formula  space group  theory  remark  energy of mixing from Ba2ZrSnO6 and Sr2ZrSnO6 in the P4/mmm structure [meV/atom]
Ba3SrZr2Sn2O12  I4mm  PBE  doubtful: it includes the strain energy of another functional's geometry  0.782